A Zn atom (bonded to 4 O; 3.89 Å from the defect) at an O vacancy holding one H (charge +1; as H on metal; the missing O was bonded to 1 In, 1 Ga and 1 Zn; nearest metals Ga at 1.7 Å, Zn at 2.1 Å, In at 2.3 Å, Zn at 2.8 Å and Zn at 3.0 Å) in non-crystalline InGaZnO4 was studied in HSE06 on r2SCAN geometries (remark: such values missed their lab check; a learned potential made the glass; the sign means little, as η is near 1), where its ⁶⁷Zn NQCC (C_Q) equals -27.0 MHz.